Simulation summary

a-SiO2 (4.1 OH/nm²), reaction O-H* + HfCl4 → O-HfCl3* + HCl at a full inhibitor layer of (3-aminopropyl)triethoxysilane (bound by APTES + H* → SiC7H18NO2* + C2H6O; 1.4 per nm²), 1.45 nm² of surface per supercell / r2SCAN+rVV10 (remark: not checked against measurements; one patch of a glass that a learned potential made; the slab has a lower form) / reaction energy including product desorption, relative to the separated reactants: -0.54 eV
bare monoclinic ZrO2(-111), ordered monolayer of the phosphonic acid C8H19O3P (R-PO(OH)2 → RPO3H* + H*, R = octyl, H* on a surface anion), 4.51 molecules per nm², 2 per cell / rev-vdW-DF2 (remark: not checked against measurements; a proton has passed between the heads, so the equation gives their average form) / energy change per molecule on reaction of the gas with the uncoated surface (negative if energy is released): -3.08 eV / reaction energy per unit area relative to the uncoated surface and gas-phase molecules (negative = favorable): -13.9 eV/nm²
elementary step Al(N(CH3)2)2* + RhF6* → Al(N(CH3)2)2F* + RhF5* on RhAl(110) with mixed Al/Rh termination / RPBE//rev-vdW-DF2 (remark: this method puts whole depositions too far uphill) / energy change of the surface reaction, each species adsorbed on its own: -4.00 eV
A-type La2O3, ruthenium in an interstitial position (Ru_i), minimum-energy geometry along the jump path / HSE06 (remark: not checked against measurements) / relaxation volume for q = +1, E_F at the VBM: 11.3 Å³ / relaxation volume at charge +1, Fermi level at the bottom of the conduction band: 12.1 Å³
orthorhombic HfO2 (Pca21, No. 29) with 6.25% of its cations replaced by La, one (001) cation plane being filled before the adjacent one is started, and 1.56% of its O sites left vacant to balance the charge, stress-free Hf30La2O63 supercell, lowest-barrier unconstrained polarization reversal pathway found in 32 f.u. / r²SCAN (remark: not checked against measurements) / ΔE_sw (switching barrier): 45.5 meV per formula unit
amorphous Ga2O3, O atom (bonded to 3 Ga; 3.56 Å from the defect) at interstitial H (charge +1; as a hydroxyl; nearest metals Ga at 2.3 Å, Ga at 2.3 Å, Ga at 2.8 Å, Ga at 2.8 Å and Ga at 3.2 Å) / LAK on r2SCAN geometries (remark: such values missed their lab check; a learned potential made the glass) / electric quadrupole coupling constant C_Q of the O-17 nucleus: 4.79 MHz
amorphous InGaZnO4 of low density (4.75 g/cm³), O atom (bonded to 1 In, 1 Ga and 2 Zn; 3.08 Å from the defect) at an O vacancy holding two H (charge +2; as one H on metal and a hydroxyl; the missing O was bonded to 1 Ga and 2 Zn; nearest metals Ga at 1.8 Å, Zn at 2.5 Å, Zn at 2.8 Å, In at 3.1 Å and Ga at 3.7 Å) / r²SCAN (remark: such values missed their lab check; a learned potential made the glass) / electric quadrupole coupling constant C_Q of the O-17 nucleus: 1.74 MHz / electric-field-gradient (EFG) asymmetry η: 0.51
hydrolytic cleavage of the Si-C bond in aqueous SiF3-CH3 (a cluster representing a low-k OSG dielectric), associative reaction in pure water with 2 more waters included explicitly / r2SCAN-D4/SMD//B3LYP-D4 (remark: this method missed its lab check) / Gibbs free energy of activation ΔG‡ at 25 °C for the greatest climb from the reactants or any previously reached minimum: 134.9 kJ mol⁻¹ / log₁₀(k_TST/s⁻¹) per bond (pure H₂O, 25 °C): -10.8
a-In-Ga-Zn-O (In:Ga:Zn = 1:3:6) containing an H_i defect, mean across sites / HISS (remark: a learned potential made the glass; not checked against measurements; some of its traps are shallow in r2SCAN, and may ionise in a larger cell) / reaction energy ΔE for converting the hydride to OH beside two trapped electrons in the -1 charge state: -0.13 eV
amorphous TiO2 with 4.1 OH per nm², reaction O-H* + HfCl4 → O-HfCl3* + HCl, 1.46 nm² cell, gas at 10 Pa / transition-state theory on HSE06-D3(BJ)//r2SCAN+rVV10 (remark: not checked against measurements; one patch of a glass that a learned potential made; with estimated vibrations) / E_a for desorption of the gaseous product (Arrhenius, 250 °C): 0.48 eV / log10 k_des (k_des in s⁻¹) for the gaseous product at 250 °C: 11.2
amorphous InGaZnO_x (In/Ga/Zn molar ratio 2/2/1), O atom (bonded to 2 In and 2 Ga; 2.82 Å from the defect) at interstitial H (charge -1; as a hydroxyl; nearest metals Ga at 2.3 Å, In at 2.5 Å, In at 2.7 Å, In at 2.9 Å and Zn at 3.2 Å) / r²SCAN (remark: not checked against measurements; a learned potential made the glass; metals trap two of the electrons, and in HSE06 such forms are almost never as stable as charge +1; without the cell's charged background, about 0.2 eV higher per unit of positive charge; with the core hole its sign may differ) / initial-state ΔBE(O 1s) vs. the O mean in the defect-free film: 0.19 eV / O 1s binding energy shift in the initial-state approximation, relative to the same atom without the defect: 0.06 eV
the gas-phase dissociation TiCl3(NCO)⁻ → TiCl2(NCO)⁻ + Cl / ωB97M-V//ωB97X-D3(BJ) (remark: not checked against measurements; far from the other functionals) / D(0 K): 4.59 eV
the reaction chain-C6* → CCCCC* + C* on Si-terminated tetragonal MoSi2(112), chain-C6: a chain of bare carbon atoms / r2SCAN+rVV10//rev-vdW-DF2 (remark: not checked against measurements; the surface itself rearranges) / energy change of the surface reaction, each species adsorbed on its own: 0.89 eV
P42/nmc tetragonal ZrO2, Sr on 3.12% of cation sites, compensating O vacancies on 1.56% of O sites, polar-phase (001) in-plane lattice, ε_∥ = -2%, this phase in its lowest-energy epitaxial orientation, single quasirandom Zr31SrO63 supercell / r2SCAN+rVV10 / average Born effective charge of Sr: 2.64 e / average Born effective charge of Zr: 5.42 e / average Born effective charge of O: -2.71 e
interstitial H near the interface of amorphous Al2O3 on amorphous InGaZn4O7, 1.7 Å into the amorphous InGaZn4O7 from interface 2, bonded to 1 O at charge +1, bonded to 2 Zn at charge -1 / TASK (remark: one site in one model; a metastable level in HSE06; the glass itself may hold the carrier; the same calculation in HSE06 missed its lab check) / E(0/-1) − E_V, with E_V of amorphous InGaZn4O7: 0.49 eV
amorphous InGaZnO_x (In/Ga/Zn molar ratio 3/2/1), In atom (neighbours O at 2.10, 2.12, 2.12, 2.17 and 2.19 Å; nearest metal Ga at 3.00 Å; 3.94 Å from the defect) at an O vacancy (charge +1; the missing O was bonded to 1 In, 1 Ga and 2 Zn; nearest metals Ga at 1.9 Å, Zn at 2.2 Å, Zn at 2.2 Å, In at 2.4 Å and In at 3.5 Å) / LAK on r2SCAN geometries (remark: not checked against measurements; a learned potential made the glass; it may ionize in a larger cell; the isotropic part lacks core polarization; this form is never the stable one in HSE06) / ¹¹⁵In hyperfine tensor average (A_xx + A_yy + A_zz)/3: 98.0 MHz / principal ¹¹⁵In hyperfine coupling constant of least magnitude: 96.0 MHz / ¹¹⁵In A-tensor principal value (middle by absolute value): 96.0 MHz / principal hyperfine parameter A_ii of ¹¹⁵In (largest in magnitude): 102 MHz
gaseous Au(NH3), name: amminegold / ωB97X-D3(BJ) / zero-point energy: 1.014 eV / lowest harmonic wavenumber ν̃_min: 240 1/cm / highest harmonic frequency ω_max: 3640 1/cm
Cp adsorbed on Ru(0001) / optB88-vdW//rev-vdW-DF2 (remark: the same calculation in rev-vdW-DF2 missed its lab check) / formation energy referenced to gas-phase CH4 and H2: 3.69 eV
As in place of one Si atom 4.4 Å below the Si-terminated tetragonal WSi2(112) surface / rev-vdW-DF2 / height of As relative to the top atomic plane of the clean surface: -4.39 Å / off-site relaxation distance of arsenic: 0.02 Å / nearest-neighbor As–W distance: 2.58 Å / nearest-neighbor As–Si distance: 2.68 Å / net charge on arsenic (Bader partitioning): -0.44 e / Δr_max (host atoms): 0.15 Å
adsorbate-free Rh(111), Cl atom (in C2H6ClSi; bonded to Si, and to Rh of the surface) of reacted SiMe2Cl2 (split into C2H6ClSi (on Rh) and Cl (on Rh)), adsorption density 1.01 nm⁻² / PBEsol ΔSCF on r2SCAN+rVV10 geometries (remark: not checked against measurements; other products may be lower) / core-level Cl 2p3/2 binding-energy shift (relative to Cl bonded to Si in gaseous SiMe2Cl2, after adding the adsorbate-free surface's work function): -1.73 eV
amorphous MoO3 with 4.1 OH per nm² (a model of molybdenum's native oxide), reaction [C4H9O3P]H* + MoO2Cl2 → [C4H9O3P]MoO2Cl* + HCl at a full inhibitor layer of butylphosphonic acid (bound by BuPO3H2 + OH* → PC4H10O3* + H2O; 3.4 per nm²), 1.46 nm² cell / r2SCAN+rVV10 (remark: not checked against measurements; from a constrained structure, not a true saddle; one patch of a glass that a learned potential made) / saddle-point energy relative to the isolated reactants: -0.20 eV / surface reaction barrier starting from the adsorbed state: 0.49 eV
aqueous reaction with reactants CH3C(O)OOH and SiH(OH)3 and products CH3COOH and Si(OH)4, 1 M undissociated species in pure water, implicit solvent only / DLPNO-CCSD(T)/CBS//B3LYP-D4 plus ωB97M-V/SMD solvation (remark: checked against only a few measurements) / change in Gibbs energy on reaction at 25 °C: -458.6 kJ mol⁻¹
the reaction Co(CH2CHCH2)(CO)* → Co(CH2CHCH2)* + CO* on Co(0001) / optB88-vdW//rev-vdW-DF2 (remark: this method puts whole depositions too far uphill) / energy change of the surface reaction, each species adsorbed on its own: 0.09 eV
gaseous InH3(PH3) / PBE0-D3(BJ) / permanent electric dipole moment: 3.69 D / ε_HOMO: -7.59 eV / calculated H-L gap: 6.80 eV / ZPVE: 114.8 kJ mol⁻¹ / standard molar entropy at 298 K: 325 J/(mol K) / harmonic wavenumber of the strongest infrared band: 598 1/cm